First-principles data

At the PBEsol level, monoclinic Ta₃Nb₃As₃Sb₂P in C2 shows a transverse speed of sound in a polycrystal of 2.916 km/s and an elastic Debye temperature of 369.1 K.